DFT results

Experimentally, undoped InSe (γ, R3m) has a band gap of 1.25 eV (single crystal, 298 K, PL peak energy, exfoliated multilayer flake about 20 nm thick, photoluminescence). Calculations on a substitutional iron impurity at the selenium site (site 1 of 2) in rhombohedral indium monoselenide (1 in every 14 substituted) with r²SCAN+rVV10 yield a computed width of the largest electronic gap close to E<sub>F</sub> of 0.613 eV and a computed energy separation between the highest filled and lowest empty states of 0.000 eV.

With HSE06+D3, we obtain for selenium(IV) oxide (SeO<sub>2</sub>) in P2<sub>1</sub>2<sub>1</sub>2<sub>1</sub> a length of lattice vector a of 4.329 angstrom, a cell parameter along the b axis of 5.228 angstrom and a lattice parameter c of 8.029 angstrom.